When V_Sr× (15-fold site) in AlSr3Zn3 in P-1 (periodic cell with 28 atoms) is calculated with DFT (r2SCAN), the mean outward displacement of first-shell atoms from the defect site is -0.102 Å and the largest atomic shift in the host crystal is 1.413 Å.
When Co6HfZn5 in Cmmm is calculated with DFT (PBEsol), the atomic volume is 11.8 Å3/atom.
When Co_Al× (next to 6 Al, 4 Cu and 1 Rh) in Al6CoCu2Rh in P3m1 (periodic cell with 30 atoms) is calculated with hybrid DFT (HSE06) (remark: doubtful: the cells may be in different spin or electronic states, so their differences needn't come from the stated change), the D(E) averaged from about 0.4 eV below to about 0.4 eV above E_F is 0.262 states/eV per atom.
When ordered In0.2Al0.4Ga0.4Sb in Imm2 is calculated with GW (G0W0 from r2SCAN), the calculated E_gap is 1.25 eV.
When the InZnZr4(110) surface in C2/m (slab thickness = 14.5 Å) is calculated with r2SCAN+SOC (remark: doubtful: it includes the strain energy of another functional's geometry), the specific surface energy is 1.57 J/m2.
When Fe_Mo in Mo2Si8TiW in P4/mmm (site fraction 1/8) is calculated with DFT (r2SCAN), the substitution energy is 1.91 eV.
When the GaLaNi(11-20) surface in P6_3/mmc (slab thickness = 8.5 Å) is calculated with MS0, the D(E) averaged from about 0.2 eV below to about 0.2 eV above E_F is 0.819 states/eV per atom.
We ran HISS on the NNb2Zr(100) surface in P4/nmm (slab thickness = 9.8 Å) (remark: doubtful: it includes the strain energy of another functional's geometry) and found that its specific surface energy is 2.52 J/m2.
We ran vdW-DF3-opt2 on the Cd4PbTe5(100) surface in Imm2 (slab thickness = 4.6 Å) and found that its CBM depth below vacuum is 3.70 eV.
We ran r2SCAN+SOC on the GeNb5(010) surface in Cmmm (slab thickness = 13.5 Å) and found that its specific surface energy is 2.68 J/m2.
When the (100) surface of Ag2CuInS4 in I-4 (14.0 Å film) is calculated with hybrid DFT (HSE06), the D(E) averaged from about 0.2 eV below to about 0.2 eV above E_F is 0.395 states/eV per atom.
We ran hybrid DFT (HSE06) on the I5In4Rb(110) surface in I4/m (slab thickness = 7.7 Å) and found that its specific surface energy is 0.07 J/m2.